First-principles data

With LDA, we obtain for aluminum-doped tetragonal ZrO2 (space group P42/nmc) with Al on 6.25% of its cation sites and compensating vacancies on 1.56% of its O sites (in-plane cell vectors of the polar phase's (111) plane scaled by +1% biaxial strain, own orientation of lowest energy, one special quasi-random Zr30Al2O63 cell) (remark: the same calculation in r2SCAN+rVV10 missed its lab check) a mean static relative permittivity at constant strain of 48.7, an out-of-plane static dielectric constant (constant strain, fourfold axis ~55° from the surface normal) of 40.2, a smallest principal component of the clamped static dielectric tensor of 21.3, a second-largest principal static permittivity at constant strain of 50.6 and a greatest principal value of the static relative permittivity tensor at zero strain change of 74.3.
Calculations on a Mo(i) center in monoclinic hafnium oxide (charge -1, spin 1/2, about C1 symmetry, nucleus: O with 3 Hf at 2.12 to 2.14 Å and 1 Mo at 2.14 Å, 2.14 Å from the atom with the most spin) with PBEsol on HSE06 geometries yield an isotropic hyperfine parameter a for ¹⁷O of -4.05 MHz, a ¹⁷O anisotropic HFCC A_aniso (A∥ = A_iso + 2A_aniso) of -6.33 MHz, an eQV_zz/h at the ¹⁷O nucleus of -1.99 MHz and a Voronoi spin population of the atom of 0.050 electrons.
Calculations on a P4mm KNbO3(001) ferroelectric capacitor with VO2-terminated SrVO3(001) top and bottom electrodes in short circuit (17 cation-containing layers, KO facing the electrodes, cubic SrVO3 perovskite strained into registry with the film, atomically abrupt, monodomain) with r²SCAN+rVV10 (remark: the same calculation in HSE06 missed its lab check; sensitive to the k-mesh; sensitive to spin; carriers spilled into the film in r2SCAN+rVV10, so barriers and fields reflect a pinned band edge, not the interface) yield an electron barrier height for polarization directed away from the interface of 0.06 eV, an electron injection barrier at the electrode to which the polarization points of -0.17 eV, a hole barrier Φh at the interface with negative bound polarization charge of 1.93 eV and a hole Schottky barrier height with polarization pointing toward the interface of 2.15 eV.
With RPBE//rev-vdW-DF2, we obtain for the surface reaction Si2H6_ads → SiH3SiH2_ads + H_ads on Mo(110) with 8.9 × 10¹⁴ cm⁻² of preadsorbed Cl (1.12 nm² of surface per periodic cell) (remark: the layer rearranges into a higher form than its reference, and a lower one may exist; the barrier may be far too high, as the top wasn't joined to the reactant; getting through the layer probably has a higher barrier; no saddle, as the path falls straight to the products) an apparent barrier along the proposed path, referenced to the gas-phase reactant of 1.67 eV.
Calculations on one impact of a neutral 14.3 eV Xe atom on Pt(111) without adsorbates (angle to normal: 45°, impact parameters: 1.69 Å and 0.41 Å (two top-layer Pt atoms), slab temperature: 0 K) with r²SCAN molecular dynamics (remark: one trajectory, not a mean) yield a maximum depth d_max of Xe below the topmost host atom (negative above it) of -1.75 angstrom, a projectile–Pt distance of closest approach of 2.09 angstrom and a highest recoil energy among the slab's platinum atoms of 2.07 eV.
With HSE06, we obtain for a V(Si) center in low quartz (silica) (spin magnetic moments of 0 and 1 μB in charge states 0 and -1, respectively, metastable in charge state 0) (remark: may be a broken-symmetry spin state; one charge is never the lowest (negative U); one vibration describes it poorly; such values missed their lab check) a Huang–Rhys factor in charge state 0, starting from the geometry of charge state -1 of 100, an effective phonon frequency ħΩ for charge state 0 in the 0/-1 configuration coordinate diagram of 17 meV, a Huang–Rhys factor in charge state -1, starting from the geometry of charge state 0 of 45, an effective phonon frequency ħΩ for charge state -1 in the 0/-1 configuration coordinate diagram of 28 meV and a luminescence band width at 0 K for capture of a hole by the defect with charge -1 of 0.56 eV.
Calculations on magnesium-doped R3m InGaZnO4 with a dopant concentration of 3.1×10²¹ cm⁻³ (25% of the zinc sites) (layered Ga/Zn ordering, periodically repeated neutral impurities, r2SCAN lattice of the pure host crystal, spin-orbit coupling not included) with LAK on r²SCAN geometries (remark: not checked against measurements) yield a doped-to-undoped conduction band velocity ratio at the filling level for one electron per dopant, corrected for supercell band folding of 1, a spectral weight of the unfolded conduction band at the hypothetical EF for n = N_dopant of 99 %, a site-projected CB weight on Mg (at the filling level for 1 electron/dopant) of 0.5 % and a projected weight of the undoped conduction band on the atom to be replaced, at the level one electron per dopant would reach of 2.0 %.
Calculations on the reaction Mo(C6H6)* + H2 → MoH(C6H6·H)* on amorphous Al2O3 substrate (OH coverage 7.2 nm⁻²) on which Mo(C6H6)2 has reacted to give surface-bound Mo(C6H6) and free C6H6 (cell footprint 1.11 nm²) with rev-vdW-DF2//r²SCAN+rVV10 (remark: not checked against measurements; one patch of a glass that a learned potential made; the precursor's own reaction is doubtful; the slab has a lower form) yield an adsorbed-product state energy with respect to the isolated reactants of 0.15 eV.